Calculated properties

Within rev-vdW-DF2, a bilayer of α-In2Se3-type Ga2Te3 (fourfold side up) on α-In2Se3-type Ga2Te3 (fourfold side down) midway between AbBcA BaCcB and AbBcA CbAaC stacking (stacking written from the bottom layer up, anion sites capitalized) (remark: not checked against measurements; rough, as the gap is nearly or fully closed; a layer's own planes slip at some shifts, so it may keep its form only by symmetry; sensitive to the choice of valence shells) is found to have a relative stacking energy (AbBcA BaCcB set to zero) of 16.91 meV per unit cell and a van der Waals gap (distance between facing atomic planes) of 3.211 Å.